Task: estimate the rev-vdW-DF2 result for one Co atom replacing an N atom in the topmost plane of the TiN(100) surface (off-site relaxation of Co) (remark: a lower state may have been missed).
Answer: z(Co) − z(top atoms of clean surface) 0.81 Å, off-center displacement of Co 0.81 Å, minimum Co–Ti interatomic distance 2.40 Å, Bader charge on Co -1.03 e, change in slab magnetic moment 0.8 Bohr magnetons and largest shift in a host atom's position 0.11 Å

Task: estimate the r2SCAN with a full core hole result for an O atom (neighbours Ga at 1.80 Å (which has 4 O), In at 2.18 Å (6 O), In at 2.19 Å (6 O)) in a-In–Ga–Zn–O with cation ratio In:Ga:Zn = 5:1:3 (defect-free, melt-quenched sample 6, broadened by 1 eV, energy scale aligned to the experimental peak of ZnO) (remark: not checked against measurements; a learned potential made the glass).
Answer: O K-edge XANES peak height (absolute cross section, peak 1 of 3) 1.18 Mb, X-ray absorption cross-section σ at the 2nd of 3 O K-edge peaks 0.72 Mb and O K-edge XAS peak height (absolute cross section, 3rd of 3 peaks) 0.33 Mb

Q: What does G0W0@ωB97X-D3(BJ)//ωB97X-D3(BJ) give for gaseous SnH3(tBu) (name: (tert-butyl)trihydridotin)?
A: The binding energy of the occupied level numbered 1 from the HOMO, degenerate sets counted once is 9.5 eV.

Task: estimate the r2SCAN+rVV10 result for the reaction Si-H + H2 → Si-H + H2 of one molecule with one Si-H bond in hydrogenated amorphous silicon carbon nitride (SiCN:H) with 21 at.% H (model composition Si$_{46}$N$_{32}$C$_{26}$H$_{28}$) (one 1.46 Å Si–H bond chosen for a low-energy product, attacked Si bonded to 1 H + 2 N + 1 C, leaving H bonded to 1 Si) (remark: the glass is a bond-switching model; other bonds change too; this glass's gap and easiest reactions may be those of defects).
Answer: ZPE correction to the TS energy (relative to the gas-phase molecule and the empty glass) 0.10 eV